Rb7V2Cl4F7 in I4/mmm / r²SCAN+U / volume 23.4 Å³ per atom